Simulation summary

At the LAK level, Be3Mn4Si3O12S (P-43n) (remark: not the ground state; doubtful: it includes the strain energy of another functional's geometry) shows a formation enthalpy of -2.70 eV atom⁻¹.
At the DFT (LDA) level, the gallium aluminum selenide GaAlSe3 (Cmc21) (remark: doubtful: it includes the strain energy of another functional's geometry) shows a formation enthalpy of -0.70 eV atom⁻¹.
At the DFT-PBEsol level, Si5Ge4Sn (C2) shows a formation enthalpy of 0.03 eV atom⁻¹.
At the PET-OMAD-S (machine-learned potential) level, the gold indium antimonide Au7In6Sb2 (P-3m1) shows a formation enthalpy of -0.13 eV atom⁻¹.
According to DFT-PBEsol, the La-Zn-Al compound La5Zn4Al (P4/mmm) has a formation enthalpy of -0.28 eV atom⁻¹.
At the DFT-PBEsol level, Sn3TeO4Br2 (Amm2) shows a formation enthalpy of -1.16 eV atom⁻¹.
At the MACE-MPA-0 (machine-learned potential) level, the tin telluride Sn2Te3 (Pnma) (remark: doubtful: it includes the strain energy of another functional's geometry) shows a formation enthalpy of -0.18 eV atom⁻¹.
At the r²SCAN-L level, Cd2SnPbP3Sb (P1) shows a formation enthalpy of -0.04 eV atom⁻¹.
At the PET-OMAD-S (machine-learned potential) level, the lutetium ruthenium germanide Lu3Ru2Ge3 (Cmcm) shows a formation enthalpy of -0.76 eV atom⁻¹.
At the PET-OMat-S (machine-learned potential) level, the hafnium zirconium nitride HfZrN2 (Pmmn) shows a formation enthalpy of -1.82 eV atom⁻¹.
At the DFT-HSE06 level, Cd4AsSe2I (I-4) shows a formation enthalpy of -0.58 eV atom⁻¹.
Experiment gives TlCl (Pm-3m) a formation enthalpy of -204.1 kJ/mol (298 K). According to DFT-PBEsol, thallous chloride (TlCl) (Fm-3m) has a formation enthalpy of -0.96 eV atom⁻¹.
According to BEEF-vdW, the Fe-Pd-Zn compound FePd6Zn5 (C2/m) (remark: doubtful: it includes the strain energy of another functional's geometry) has a formation enthalpy of -0.43 eV atom⁻¹.
According to r²SCAN+SOC, the Sc-Rh-Ga compound ScRh4Ga3 (R-3m) (remark: doubtful: it includes the strain energy of another functional's geometry) has a formation enthalpy of -0.90 eV atom⁻¹.
According to r²SCAN+rVV10, the yttrium nickel aluminum germanide Y3NiAl3Ge2 (P-62m) has a formation enthalpy of -0.84 eV atom⁻¹.
At the DFT-HSE06 level, B5As3Sb2 (C2) (remark: doubtful: it includes the strain energy of another functional's geometry) shows a formation enthalpy of 0.09 eV atom⁻¹.
As measured, Au5Sn (ζ′, hcp, R32) has a formation enthalpy of -34.8 kJ/mol. At the DFT-r2SCAN level, the Au-Sn compound Au5Sn (C2/m) shows a formation enthalpy of 0.00 eV atom⁻¹.
According to DFT-r2SCAN, the Ag-In compound Ag2In3 (C2/m) has a formation enthalpy of 0.00 eV atom⁻¹.
At the PET-OMat-S (machine-learned potential) level, Pb6Te3SeS2 (Pmmm) shows a formation enthalpy of -0.45 eV atom⁻¹.
According to PET-OMat-S (machine-learned potential), TiNb2Mo4Al (R-3m) has a formation enthalpy of -0.06 eV atom⁻¹.
At the OFR2 level, Mg8SiGe3O16 (Pm) (remark: doubtful: it includes the strain energy of another functional's geometry) shows a formation enthalpy of -2.51 eV atom⁻¹.
According to mBEEF, the cesium potassium cadmium phosphide Cs2K2CdP2 (R-3m) has a formation enthalpy of -0.45 eV atom⁻¹.
At the SevenNet-0 (machine-learned potential) level, the Ta-V-Mo compound Ta3V2Mo3 (Immm) shows a formation enthalpy of -0.16 eV atom⁻¹.
According to TM, the Ti-Ir-Al compound Ti6Ir7Al16 (Fm-3m) (remark: doubtful: it includes the strain energy of another functional's geometry) has a formation enthalpy of -0.73 eV atom⁻¹.
At the DFT (LDA) level, Cs2MnCl4Br2 (I4/mmm) (remark: doubtful: it includes the strain energy of another functional's geometry) shows a formation enthalpy of -1.60 eV atom⁻¹.
According to DFT-PBEsol, TiW8 (I4/mmm) has a formation enthalpy of -0.07 eV atom⁻¹.
According to DFT-r2SCAN, the magnesium tin arsenide MgSn2As2 (R-3m) has a formation enthalpy of -0.27 eV atom⁻¹.
At the DFT-HSE06 level, Al3PAsSb (C222) shows a formation enthalpy of -0.50 eV atom⁻¹.
According to DFT-HSE06, ZnAl2SeTe3 (P1) has a formation enthalpy of -0.69 eV atom⁻¹.
According to DFT-r2SCAN, the La-Pt-Pd-Ga compound LaPtPdGa2 (P4/nmm) has a formation enthalpy of -1.00 eV atom⁻¹.
As measured, Zn2SiO4 (R-3) has a formation enthalpy of -2.4233 eV/atom (298 K). According to DFT-r2SCAN, Zn2SiO4 (I-42d) has a formation enthalpy of -2.28 eV atom⁻¹.
At the MACE-MPA-0 (machine-learned potential) level, Ti2CO (I41/amd) shows a formation enthalpy of -1.86 eV atom⁻¹.